According to CCSD(T)//ωB97X-D3(BJ), gaseous TaCl(OMe) (name: chloro(methoxo)tantalum) (remark: not checked against measurements; a ground state's spin is unsure) has a vertical ionization energy of 7.43 eV, an adiabatic ionization energy of 7.27 eV, a vertical electron affinity of 0.84 eV, an adiabatic electron affinity of 0.92 eV and an anion vertical detachment energy of 1.21 eV. At the PBE0-D3(BJ)//ωB97X-D3(BJ) level, gaseous SnHI3 (name: hydridotriiodotin) (remark: not checked against measurements) shows a vertical ionization energy of 9.20 eV, an adiabatic ionization energy of 9.00 eV and an adiabatic electron affinity of 2.34 eV. At the CCSD(T)//ωB97X-D3(BJ) level, gaseous ReO3(NH2) (name: amidotrioxorhenium) (remark: not checked against measurements) shows a vertical ionization energy of 11.06 eV, an adiabatic ionization energy of 10.76 eV, a vertical electron affinity of 0.65 eV, an adiabatic electron affinity of 1.37 eV and an anion vertical detachment energy of 1.82 eV. At the r²SCAN-D4//ωB97X-D3(BJ) level, gaseous LaMe2 (name: dimethyllanthanum) (remark: not checked against measurements) shows a vertical ionization energy of 5.34 eV, an adiabatic ionization energy of 5.20 eV, a vertical electron affinity of 0.57 eV, an adiabatic electron affinity of 0.59 eV and an anion vertical detachment energy of 0.61 eV. At the r²SCAN-D4//ωB97X-D3(BJ) level, gaseous BH3(PMe3) (name: trihydrido(trimethylphosphine)boron) (remark: not checked against measurements) shows a vertical ionization energy of 9.65 eV and an adiabatic ionization energy of 8.51 eV. According to ωB97M-V//ωB97X-D3(BJ), gaseous AlCpCl (name: chloro(cyclopentadienyl)aluminium) (remark: not checked against measurements) has a vertical ionization energy of 7.02 eV, an adiabatic ionization energy of 5.78 eV, a vertical electron affinity of 0.94 eV, an adiabatic electron affinity (the anion is rearranged) of 1.93 eV and an anion vertical detachment energy (the anion is rearranged) of 3.12 eV. According to ωB97M-V//ωB97X-D3(BJ), gaseous SFCl (name: chlorofluorosulfur) (remark: not checked against measurements) has a vertical ionization energy of 9.84 eV and an anion vertical detachment energy of 3.69 eV. At the PBE0-D3(BJ)//ωB97X-D3(BJ) level, gaseous AsH2(SMe) (name: (methanethiolato)arsine) (remark: not checked against measurements) shows a vertical ionization energy of 8.92 eV, an adiabatic ionization energy of 8.46 eV, an adiabatic electron affinity of 0.12 eV and an anion vertical detachment energy of 1.22 eV. At the B2GP-PLYP-D3(BJ)//ωB97X-D3(BJ) level, gaseous Si(OH)(OMe)3 (name: hydroxytrimethoxysilane) (remark: not checked against measurements) shows a vertical ionization energy of 10.53 eV and an adiabatic ionization energy of 9.78 eV. At the ωB97M-V//ωB97X-D3(BJ) level, gaseous Sn(vinyl) (name: vinyltin) (remark: not checked against measurements) shows a vertical ionization energy of 6.74 eV, an adiabatic ionization energy of 6.69 eV, a vertical electron affinity of 0.93 eV, an adiabatic electron affinity of 0.99 eV and an anion vertical detachment energy of 1.01 eV. According to ωB97M-V//ωB97X-D3(BJ), gaseous Mn(OH) (name: hydroxomanganese) (remark: not checked against measurements) has a vertical ionization energy of 7.49 eV, an adiabatic ionization energy of 7.36 eV, a vertical electron affinity of 1.01 eV, an adiabatic electron affinity of 1.11 eV and an anion vertical detachment energy of 1.18 eV. According to CCSD(T)//ωB97X-D3(BJ), gaseous NbO(NH2)2 (name: diamidooxoniobium) (remark: not checked against measurements) has a vertical ionization energy of 7.29 eV, an adiabatic ionization energy of 7.01 eV, a vertical electron affinity of 0.63 eV, an adiabatic electron affinity of 0.75 eV and an anion vertical detachment energy of 0.72 eV.